Within PBEsol, orthorhombic B3FeMn (Cmcm) is found to have a DOS near EF (about ±0.2 eV) of 0.537 states/eV per atom, a spin polarization near the Fermi level of -25.77 %, a G_VRH of 177.2 GPa, an E_VRH of 441.5 GPa, a largest local spin magnetic moment μ_spin of 1.566 μB and an isotropic Poisson ratio (VRH) of 0.246. monoclinic Ag2Ga4Sc3 (C2/m) was studied in PBEsol, where its DOS near EF (about ±0.2 eV) equals 0.592 states/eV per atom. Within MVS, a slab cut parallel to the (100) plane of Al2IrTi (≈8-Å-thick layer) is found to have a DOS near EF (about ±0.2 eV) of 0.370 states/eV per atom. Within HSE06, a (10-10) slab of hexagonal Al3CuLa3Pd2 (P-62m) (18.8 Å thin film) is found to have a DOS near EF (about ±0.2 eV) of 0.527 states/eV per atom.